First-principles data

| crystal | functional | remark | result |
|---|---|---|---|
| TiN (001) on SiO2 (100) (rutile type) | r²SCAN+rVV10 with HSE06 band edges | - | n-type Schottky barrier 1.54 eV |
| Hf (10-10) [P6_3/mmc]/BaS (100) [Fm-3m] interface | r²SCAN+rVV10 with HSE06 band edges | this method failed a lab check: a barrier's change between two metals on one substrate | n-type Schottky barrier 0.0771 eV; p-type Schottky barrier 2.99 eV |
| SrGa4 (101) [I4/mmm]/MoS2 (0001) [R3m] interface | r²SCAN+rVV10 with HSE06 band edges | this method failed a lab check: a barrier's change between two metals on one substrate | n-type Schottky barrier 0.360 eV; p-type Schottky barrier 1.05 eV |
| Au (100) [Fm-3m]/FeGa3 (001) [P4_2/mnm] interface, lattice match 2 | r²SCAN+rVV10 with HSE06 band edges | this method failed a lab check: a barrier's change between two metals on one substrate | n-type Schottky barrier 0.368 eV; p-type Schottky barrier 0.553 eV |
| Pnma IrSi(010) on Pm-3m ScF3(110) | r²SCAN+rVV10 with HSE06 band edges | this method failed a lab check: a barrier's change between two metals on one substrate | n-type Schottky barrier 2.60 eV; p-type Schottky barrier 6.19 eV |
| AlB2 (10-12) [P6/mmm]/Sr3P4 (100) [Fdd2] interface, lattice match 3 | r²SCAN+rVV10 with HSE06 band edges | this method failed a lab check: a barrier's change between two metals on one substrate | n-type Schottky barrier 0.798 eV; p-type Schottky barrier 0.703 eV |
| Sn (100) [I4_1/amd]/Ca2ZnN2 (110) [I4/mmm] interface | r²SCAN+rVV10 with HSE06 band edges | this method failed a lab check: a barrier's change between two metals on one substrate | n-type Schottky barrier 0.198 eV; p-type Schottky barrier 1.40 eV |
| Y2C (0001) [R-3m]/RhF3 (0001) [R-3c] interface | r²SCAN+rVV10 with HSE06 band edges | this method failed a lab check: a barrier's change between two metals on one substrate | n-type Schottky barrier 1.18 eV; p-type Schottky barrier 2.02 eV |
| Au (100) [Fm-3m]/BaO (100) [Fm-3m] interface | r²SCAN+rVV10 with HSE06 band edges | this method failed a lab check: a barrier's change between two metals on one substrate | n-type Schottky barrier 2.19 eV; p-type Schottky barrier 1.04 eV |
| Rh (001) on Ca-terminated orthorhombic perovskite-structured CaZrO3 (010) | r²SCAN+rVV10 with HSE06 band edges | - | n-type Schottky barrier 2.51 eV |
| I4/mmm TiAl3(001) on Fm-3m MgO(100) | r²SCAN+rVV10 with HSE06 band edges | this method failed a lab check: a barrier's change between two metals on one substrate | n-type Schottky barrier 2.82 eV; p-type Schottky barrier 3.87 eV |
| P63/mmc CrSb(0001) on I222 Ag2BaSnSe4(010) | r²SCAN+rVV10 with HSE06 band edges | this method failed a lab check: a barrier's change between two metals on one substrate | n-type Schottky barrier 0.172 eV; p-type Schottky barrier 0.701 eV |
| Ta2AlC (0001) [P6_3/mmc]/BN (0001) [P6_3/mmc] interface | r²SCAN+rVV10 with HSE06 band edges | this method failed a lab check: a barrier's change between two metals on one substrate | n-type Schottky barrier 2.48 eV; p-type Schottky barrier 3.03 eV |
| TaRu (101) [P4/mmm]/MgO (100) [Fm-3m] interface | r²SCAN+rVV10 with HSE06 band edges | this method failed a lab check: a barrier's change between two metals on one substrate | n-type Schottky barrier 2.35 eV; p-type Schottky barrier 4.34 eV |
| Ag (111) on X1 oxyorthosilicate-structured La2SiO5 (−101) | r²SCAN+rVV10 with HSE06 band edges | - | n-type Schottky barrier 2.93 eV |
| Cu3Au (111) on fluorite-structured ThO2 (111) | r²SCAN+rVV10 with HSE06 band edges | - | n-type Schottky barrier 2.74 eV |
| TaN (10-10) [P-6m2]/ZrO2 (110) [P2_1/c] interface | r²SCAN+rVV10 with HSE06 band edges | this method failed a lab check: a barrier's change between two metals on one substrate | n-type Schottky barrier 1.56 eV; p-type Schottky barrier 3.64 eV |
| WSi2 (110)/1L-HfSe2 junction | r²SCAN+rVV10 with HSE06 band edges | this method failed a lab check: a barrier's change between two contacts, against spectra | n-type Schottky barrier 0.235 eV; p-type Schottky barrier 0.901 eV |
| Sc/InP (100) Schottky junction | r²SCAN with HSE06 band edges | this method failed a lab check: a barrier's change between two contacts on one III–V crystal; this method failed a lab check: a barrier's change between two nitrides or other such compounds on Si or Ge | n-type Schottky barrier 0.0850 eV; p-type Schottky barrier 1.25 eV |
| P63/mmc V2AlC(0001) on I-42m Cu2CdSiTe4(001) | r²SCAN+rVV10 with HSE06 band edges | this method failed a lab check: a barrier's change between two metals on one substrate | n-type Schottky barrier 0.863 eV; p-type Schottky barrier 0.276 eV |
| YZn (110) [Pm-3m]/CuBSe2 (101) [I-42d] interface, lattice match 2 | r²SCAN+rVV10 with HSE06 band edges | this method failed a lab check: a barrier's change between two metals on one substrate | n-type Schottky barrier 1.40 eV; p-type Schottky barrier 0.942 eV |
| Ti (0001) [P6_3/mmc]/HfZrO4 (102) [P2_1] [ferroelectric hafnia (210)] interface | r²SCAN+rVV10 with HSE06 band edges | this method failed a lab check: a barrier's change between two metals on one substrate | n-type Schottky barrier 0.933 eV; p-type Schottky barrier 4.79 eV |
| ZrN (100) [Fm-3m]/HfSiO4 (110) [I4_1/amd] interface | r²SCAN+rVV10 with HSE06 band edges | this method failed a lab check: a barrier's change between two metals on one substrate | n-type Schottky barrier 1.86 eV; p-type Schottky barrier 5.43 eV |
| Fm-3m Ag(110) on Pca21 ZrO2(110), fit 2 | r²SCAN+rVV10 with HSE06 band edges | this method failed a lab check: a barrier's change between two metals on one substrate | n-type Schottky barrier 1.81 eV; p-type Schottky barrier 3.69 eV |